{"compound": "monoclinic HfO₂", "space_group": "No. 14", "system": "calcium on the hafnium site (Ca_Hf), spin magnetic moments of 0 and 1 μB in charge states 0 and -1, respectively, metastable in charge state -1", "method": "r²SCAN", "remark": "one charge is never the lowest (negative U); this method missed its lab check", "transition level above valence band (0/-1) [eV]": 0.52, "transition level below conduction band (0/-1) [eV]": 4.07}
{"compound": "4H-SiC", "space_group": "No. 186", "system": "titanium on the silicon site (Ti_Si), most favourable atomic arrangement for each defect charge", "method": "r²SCAN", "remark": "one charge would lose its carrier to a band; not checked against measurements", "transition level above valence band (0/-1) [eV]": 2.73, "pressure coefficient of the transition level's height above the valence band (0/-1) [meV/GPa]": 12, "pressure coefficient of the transition level's depth below the conduction band (0/-1) [meV/GPa]": -10, "experiment": "SiC (4H, P63mc): defect level below the conduction band 0.17 eV (for Ti, acceptor, electron trap, one of two levels)"}